[GGA-PBE] SnSi5C4Ge2 [P3m1], +2.4% uniaxial strain along [1-100], other dimensions held: average nearest-neighbour interatomic distance = 1.998 Å, shortest Sn–X distance (X in the first shell) = 2.150 Å, longest Sn bond length in the first coordination shell = 2.156 Å
[GGA-PBE] NbSe₂SnTe₂ [P2/m], at the lattice parameters of NbPtSe₂Te₂: average nearest-neighbour interatomic distance = 2.679 Å, average nearest-neighbor distance at the 6-coordinate Sn site = 2.807 Å
[GGA-PBEsol] Cd5ZnP2BiAs [Amm2], +3% biaxial strain in the (001) plane, other dimensions held: average nearest-neighbour interatomic distance = 2.528 Å, shortest Cd–X distance (X in the first shell) = 2.550 Å, longest Cd bond length in the first coordination shell = 2.808 Å
[r²SCAN] AlBN₂ [R3m], +2% (0001) biaxial strain, out-of-plane dimension fixed: average nearest-neighbour interatomic distance = 1.658 Å, shortest Al–X distance (X in the first shell) = 1.824 Å, longest Al bond length in the first coordination shell = 1.881 Å